## CdZnSn2O6 (space group R3)
DFT-PBE results
formation energy per atom: -1.46 eV/atom

## YInSc4Al4N10 (space group P-1)
DFT-PBE results
formation energy per atom: -1.26 eV/atom

## ordered Sn0.3Si0.2Ge0.5 (space group R3m)
DFT-PBEsol results
formation energy per atom: 0.07 eV/atom

## ordered GaSe0.5S0.5 (space group R3m)
r2SCAN+D3(BJ) results
remark: doubtful: it includes the strain energy of another functional's geometry
formation energy per atom: -0.74 eV/atom

## SrF2 (space group Pnma)
DFT (LDA) results
formation energy per atom: -4.37 eV/atom
measured: SrF2 (Fm-3m): formation enthalpy = -1216.3 kJ/mol (298 K)

## NaBH4 (space group P42/nmc)
PET-OMat-S (machine-learned potential) results
formation energy per atom: -0.35 eV/atom
measured: NaBH4 (Fm-3m): formation enthalpy = -188.6 kJ/mol (298 K)

## ScSbSe2Te (space group R3m)
SCAN results
remark: doubtful: it includes the strain energy of another functional's geometry
formation energy per atom: -0.86 eV/atom

## GeSeS (space group I212121)
DFT-PBE results
remark: doubtful: it includes the strain energy of another functional's geometry
formation energy per atom: -0.28 eV/atom